Calculated properties

compound & space group & functional & result \\
\hline
Cl6F2Mn & C2/m, #12 & r²SCAN+rVV10 & main component Vzz of the EFG tensor at Mn -1.78 ×10²¹ V/m²; EFG asymmetry parameter η at the Mn site 0.08; abs(CQ) for Mn 14.2 MHz; highest NQR transition frequency for Mn 4.26 MHz; main component Vzz of the EFG tensor at F 10.9 ×10²¹ V/m²; EFG asymmetry parameter η at the F site 0.64 \\
Y3Pd3Al2 & P63/mcm & DFT (r2SCAN) & main component Vzz of the EFG tensor at Al 0.58 ×10²¹ V/m²; EFG asymmetry parameter η at the Al site 0.00; abs(CQ) for Al 2.06 MHz; highest NQR transition frequency for Al 0.618 MHz \\
Li3AlN2 & Ia-3 & DFT (r2SCAN) & main component Vzz of the EFG tensor at Li 0.089 ×10²¹ V/m²; EFG asymmetry parameter η at the Li site 0.11; abs(CQ) for Li 0.086 MHz; highest NQR transition frequency for Li 0.043 MHz; main component Vzz of the EFG tensor at Al -0.28 ×10²¹ V/m²; EFG asymmetry parameter η at the Al site 0.00 \\
Br8Mn3Pb & R-3m, #166 & r²SCAN+U+rVV10 & main component Vzz of the EFG tensor at Pb 6.50 ×10²¹ V/m²; EFG asymmetry parameter η at the Pb site 0.00; main component Vzz of the EFG tensor at Mn -1.26 ×10²¹ V/m²; EFG asymmetry parameter η at the Mn site 0.94; abs(CQ) for Mn 10.1 MHz; highest NQR transition frequency for Mn 2.69 MHz \\
VNiAl2 & P4/mmm & DFT (r2SCAN) & main component Vzz of the EFG tensor at V 0.63 ×10²¹ V/m²; EFG asymmetry parameter η at the V site 0.00; abs(CQ) for V 0.786 MHz; highest NQR transition frequency for V 0.168 MHz; main component Vzz of the EFG tensor at Ni 1.49 ×10²¹ V/m²; EFG asymmetry parameter η at the Ni site 0.00 \\
EuGa3Pd & Cmcm, #63 & DFT (r2SCAN) & main component Vzz of the EFG tensor at Eu -4.77 ×10²¹ V/m²; EFG asymmetry parameter η at the Eu site 0.26; abs(CQ) for Eu 104 MHz; highest NQR transition frequency for Eu 30.8 MHz; main component Vzz of the EFG tensor at Pd 4.18 ×10²¹ V/m²; EFG asymmetry parameter η at the Pd site 0.45 \\
AuSe2Y & Ama2, #40 & DFT (r2SCAN) & main component Vzz of the EFG tensor at Y 6.87 ×10²¹ V/m²; EFG asymmetry parameter η at the Y site 0.37 \\
CuGd2S4Tl & Cmcm, #63 & DFT (r2SCAN) & main component Vzz of the EFG tensor at Tl 6.09 ×10²¹ V/m²; EFG asymmetry parameter η at the Tl site 0.31; main component Vzz of the EFG tensor at Gd 1.99 ×10²¹ V/m²; EFG asymmetry parameter η at the Gd site 0.35; abs(CQ) for Gd 61.1 MHz; highest NQR transition frequency for Gd 31.2 MHz \\
CdCeRbSe3 & Cmcm, #63 & r²SCAN+rVV10 & main component Vzz of the EFG tensor at Rb -0.55 ×10²¹ V/m²; EFG asymmetry parameter η at the Rb site 0.13; abs(CQ) for Rb 1.77 MHz; highest NQR transition frequency for Rb 0.885 MHz; main component Vzz of the EFG tensor at Cd -7.32 ×10²¹ V/m²; EFG asymmetry parameter η at the Cd site 0.05 \\
Cs2Mn3Se4 & Ibam & r²SCAN+rVV10 & main component Vzz of the EFG tensor at Cs -3.86 ×10²¹ V/m²; EFG asymmetry parameter η at the Cs site 0.60; abs(CQ) for Cs 0.320 MHz; highest NQR transition frequency for Cs 0.066 MHz; main component Vzz of the EFG tensor at Se -6.15 ×10²¹ V/m²; EFG asymmetry parameter η at the Se site 0.29 \\
Ba6AgAu2 & Pnnm & DFT (r2SCAN) & main component Vzz of the EFG tensor at Ag 1.85 ×10²¹ V/m²; EFG asymmetry parameter η at the Ag site 0.82 \\
F6K2PuRb & P21/c, #14 & r²SCAN+U & main component Vzz of the EFG tensor at Rb -5.94 ×10²¹ V/m²; EFG asymmetry parameter η at the Rb site 0.37; abs(CQ) for Rb 19.2 MHz; highest NQR transition frequency for Rb 9.81 MHz; main component Vzz of the EFG tensor at K -1.86 ×10²¹ V/m²; EFG asymmetry parameter η at the K site 0.82 \\